Computed values

When the (221) face of L12 yttrium trialuminide is calculated with DFT-r2SCAN, the surface formation energy is 1.14 J/m2. When the (110) surface of Li2AlF5 (space group Cmcm) is calculated with DFT-r2SCAN, the surface formation energy is 0.45 J/m2. When the (401) face of GaCo2Fe8 (space group C2/m) is calculated with DFT-r2SCAN, the surface formation energy is 2.42 J/m2. When the (010) face of Zn3TeSe2 (space group Cc) is calculated with DFT-r2SCAN, the surface formation energy is 0.34 J/m2. We ran DFT-r2SCAN on the (21-31) face of PdMnGe (space group P-62m) and found that its surface formation energy is 1.18 J/m2. We ran DFT-r2SCAN on the (201) face of Ti4N (space group Cmmm) and found that its surface formation energy is 2.09 J/m2. We ran DFT-r2SCAN on the (113) face of Mn6GeSi (space group P4/mmm) and found that its surface formation energy is 1.77 J/m2. When the (01-12) surface of Cs2HfTe3O12 (space group R-3m) is calculated with DFT-r2SCAN (remark: may be polar), the surface formation energy is 1.37 J/m2. We ran DFT-r2SCAN on the (001) surface of Ruddlesden-Popper Ba2SnO4 (space group I4/mmm) and found that its surface formation energy is 0.55 J/m2. When the (110) surface of Zn3BeSe4 (space group P-43m) is calculated with DFT-r2SCAN, the surface formation energy is 0.44 J/m2. We ran DFT-r2SCAN on the (110) face of ZrSi2O6 (space group C2/c) and found that its surface formation energy is 0.96 J/m2. When the (110) face of TaBaO3 (space group Pm-3m) is calculated with DFT-r2SCAN, the surface formation energy is 1.40 J/m2. When the (30-31) surface of hexagonal Mn3Ge (space group P63/mmc) is calculated with DFT-r2SCAN, the surface formation energy is 1.31 J/m2. When the (105) face of Fe2YSi2 (space group I4/mmm) is calculated with DFT-r2SCAN, the surface formation energy is 1.83 J/m2. We ran DFT-r2SCAN on the (001) surface of LiCu4 (space group I4/m) and found that its surface formation energy is 1.36 J/m2. When the (102) surface of ZrCuGeAs (space group P4/nmm) is calculated with DFT-r2SCAN, the surface formation energy is 1.23 J/m2.